DFT results

At the LDA level, Co at the [001] Σ17 (410) symmetric tilt GB in fcc Cu (substituting for Cu, 1.26 solute atoms per nm²) shows a Co solute magnetic moment of 1.55 μB.
According to r2SCAN on HSE06 geometries, Be on Ga's site next to a vacancy of Ga in beta-Ga2O3 in C2/m (charge -1, spin 1/2, on the Ga site with 4 O at a mean 1.84 Å and the Ga site with 6 O at a mean 2.00 Å, about C1 symmetry, nucleus: Ga with 5 O at 1.87 to 1.99 Å, part of the defect, 3.3 Å from the atom with the most spin) (remark: this charge is never the stable one; the ground state is unsure; the isotropic part lacks core polarization; in a test radical the isotropic part was over 25% off the all-electron value) has a ⁶⁹Ga isotropic hyperfine coupling of -4.80 MHz and a Ga-69 dipolar hyperfine constant A_dip (A∥ = A_iso + 2A_dip) of 0.26 MHz.